Computed values

DFT-PBEsol run on Zr diffusion along the coincidence interface of Cu(001) with TiN(001), 13:9 surface unit cells, twist angle 33.7°, in-plane strain in TiN of 1.5% and 1.5% (remark: the same calculation in r2SCAN missed its lab check; an idealized interface) finished: energy of Zr in the substitutional position above its ground-state configuration there = 0.01 eV, E(Zr_Cu + V_Cu pair) − E(most stable Zr state there) = 0.00 eV, energy difference between the Zr interstitial or interstitialcy and the most stable state of Zr there = 0.20 eV